Simulation summary

At the r²SCAN+SOC level, orthorhombic HfZrTi2Ta4Ge4 [No. 38] (at p = 8 GPa) shows a volume of 17 Å³/atom.
According to DFT (LDA), tetragonal BaZnAl3 [No. 107] has a volume of 21 Å³/atom.
According to MS2, hexagonal TiAg2 [No. 191] has a volume of 17 Å³/atom.
According to r²SCAN+SOC, cubic Pd3In [No. 221] ((111) plane strained biaxially by +1.5%) has a volume of 16 Å³/atom.